First-principles data

Compound  Symmetry  Theory  G [GPa]  Elastic modulus [GPa]  Poisson's ratio ν  Density [g/cm^3]  Modulus of hydrostatic compression [GPa]  Elastic anisotropy (universal index)
Rh$_3$Bi  Pm$\bar{3}$m  r²SCAN  94.3  244  0.30  13.4  201  0.17
AgCuIn2Te4  I-42m  r2SCAN+rVV10  17.3  46.4  0.34  6.00  48.8  0.92
Ca$_2$Ga$_2$O$_5$  Ima2  r²SCAN  68.8  178  0.30  4.58  145  0.23
La$_2$Cu$_3$AuAl$_4$  P$\bar{4}$m2  r²SCAN  40.2  105  0.31  6.69  91.4  0.55
Ti$_3$NiPd$_3$As$_4$  Pm  r²SCAN  56.2  149  0.32  7.66  139  0.25
Sr$_2$P$_2$S$_6$  P2$_1$/c  r²SCAN  16.7  42.8  0.28  2.94  31.7  0.54
C7H6N4NiS2  P21/c  r2SCAN+rVV10  6.9  18.3  0.33  1.70  16.2  8.1
BiCuMo$_2$O$_8$  P1  r²SCAN  41.9  108  0.29  6.25  75.7  1.6